First-principles data

the reaction ZrBr* + H* → Zr* + HBr* on Si-terminated ZrSi2(021) (axes c < a < b) | harmonic transition-state theory on r2SCAN+rVV10//rev-vdW-DF2 (remark: the same calculation in rev-vdW-DF2 missed its lab check on barriers; the path's real top is probably higher; probably too high; only an estimate, as no saddle converged) | 200 °C forward rate constant per site at unit coverages, log10(k/s⁻¹) -16.8 | 300 °C forward rate constant per site at unit coverages, log10(k/s⁻¹) -11.4 | 400 °C forward rate constant per site at unit coverages, log10(k/s⁻¹) -7.6
amorphous ternary oxide containing indium and gallium in a mole ratio of 2 to 1, In atom (neighbours O at 2.12, 2.13, 2.20, 2.29, 2.31 and 2.46 Å; nearest metal Ga at 3.15 Å; 2.14 Å from the defect) at an O vacancy (charge +1; the missing O was bonded to 2 In and 1 Ga; nearest metals Ga at 1.8 Å, In at 2.1 Å, In at 2.3 Å, In at 3.2 Å and Ga at 3.3 Å) | LAK on r2SCAN geometries (remark: not checked against measurements; a learned potential made the glass; the structure isn't a minimum in HSE06; it may ionize in a larger cell; the isotropic part lacks core polarization; this form is never the stable one in HSE06) | ¹¹⁵In hyperfine tensor average (A_xx + A_yy + A_zz)/3 637 MHz | smallest-magnitude principal value of the ¹¹⁵In hyperfine tensor 617 MHz | ¹¹⁵In A-tensor principal value (middle by absolute value) 617 MHz | largest-magnitude principal value of the ¹¹⁵In hyperfine tensor 678 MHz